{"formula": "amorphous InGaZnO4 generated with a cooling rate of 270 K/ps", "case": "Zn atom (neighbours O at 1.92, 1.97 and 2.02 Å; nearest metal Zn at 2.79 Å; 2.13 Å from the defect) at an O vacancy (charge +1; the missing O was bonded to 1 In, 1 Ga and 2 Zn; nearest metals Ga at 1.8 Å, Zn at 2.1 Å, In at 2.3 Å, Zn at 2.7 Å and Ga at 3.5 Å)", "xc": "LAK on r²SCAN geometries", "remark": "not checked against measurements; a learned potential made the glass; it may ionize in a larger cell; the isotropic part lacks core polarization; this form is never the stable one in HSE06", "Fermi contact term a_iso for ⁶⁷Zn [MHz]": 127, "principal ⁶⁷Zn HFCC (smallest in magnitude) [MHz]": 119, "⁶⁷Zn hyperfine tensor eigenvalue of second-largest magnitude [MHz]": 121, "largest-magnitude ⁶⁷Zn A-tensor principal component [MHz]": 140}